First-principles data

Al (aluminum); revPBE+D3(BJ); ν_VRH: 0.309; longitudinal sound speed in the polycrystalline material: 7.121 km s⁻¹; transverse wave speed c_T in a polycrystalline solid: 3.742 km s⁻¹; Debye temperature Θ_D from the average sound velocity: 499.9 K [measured: Poisson's ratio 0.33 (>99.5% pure), longitudinal speed of sound 6.42 km/s (298 K), transverse speed of sound 3.1 km/s (273 K), Debye temperature 428 K (fcc)]
MoCrAlC (space group P63mc), neutral Cr vacancy, 32-atom cell; DFT-PBEsol; density of states within about 0.4 eV of the Fermi energy: 0.651 states/eV per atom